compound  system  method  rise of the fragment of 1 Al and 1 Cl (at 186.82 fs) [Å]  rise of the fragment of 1 Al and 1 Cl (at 241.36 fs) [Å]
initially bare Al(110), then modified (added Cl: 4.4 per nm²)  recoil ejection of AlCl from the surface, kick along the outward normal to the group fragment of 1 Al and 1 Cl as a whole with ligands that it shared with its neighbours, which has 7 Al-Al, 1 Al-Cl and 1 Cl-Al bonds to the surface and whose Al lies 2.12 Å below the highest atom, 0.90 nm² cell at 0 K, one trajectory after a recoil of 3.208 eV  r2SCAN molecular dynamics  3.50  4.01